First-principles data

Crystal & Case & Functional & Remark & Bond length averaged over cation layer 1 counting inward from the face toward which the polarization points [angstrom] & Bond length averaged over cation layer 2 counting inward from the face toward which the polarization points [angstrom] & Bond length averaged over cation layer 3 counting inward from the face toward which the polarization points [angstrom] & Bond length averaged over cation layer 4 counting inward from the face toward which the polarization points [angstrom] & Bond length averaged over cation layer 5 counting inward from the face toward which the polarization points [angstrom] & Bond length averaged over cation layer 6 counting inward from the face toward which the polarization points [angstrom] \\
\hline
a free-standing (001) film of 6 cation layers cut from polar orthorhombic (Pca21) Hf0.5Zr0.5O2 & polar axis c, Hf and Zr in alternate planes, with 1 × (F⁻ added on the positive face and H⁺ added on the negative face) per 26 Å² cell & r2SCAN+rVV10 & not checked against measurements & 2.059 & 2.146 & 2.141 & 2.141 & 2.140 & 2.100 \\